- ScB5N6 (P-6m2): PBE+D3(BJ) volumetric mass density 2.497 g/cm^3, ⟨dNN⟩ 1.586 Å, a-axis lattice constant 2.747 Å, c-axis length 18.63 Å, mean distance between the scandium site and the 3 closest atoms 1.586 Å
- GeTi3O8 (Pmmm, No. 47), on the lattice of GeSn3O8: DFT-PBE calculated Eg 0.71 eV